Calculated properties

Formula  Space group  Functional  Volume [Å³/atom]
Cm₂(CN₂)₃  C2/m, monoclinic  DFT-r2SCAN  13.8
Tl₂SI₆  Fm3̄m, cubic  r2SCAN+rVV10  36.5
BaV₂P₂  I4/mmm, tetragonal  DFT-r2SCAN  20.2
Zr3NbFe4  P4/mmm  DFT-r2SCAN  15.7
Na₂ScInSe₄  P2/m, monoclinic  DFT-r2SCAN  23.6
Rb₃NaPbO₄  P2₁/c, monoclinic  DFT-r2SCAN  21.0
ScCu₅Al₇  Imm2, orthorhombic  DFT-r2SCAN  14.2
Hf₂Ni₇  C2/m, monoclinic  DFT-r2SCAN  12.4